DFT results

| crystal | system | theory | mean separation of the defect's nitrogen atom from 2 neighbouring aluminum atoms [Å] | net μ_spin [μ_B] |
|---|---|---|---|---|
| sapphire (Al₂O₃) | nitrogen substitutional on oxygen (N_{O}), charge state 0, C2 symmetry | DFT-r2SCAN | 1.889 | 1 |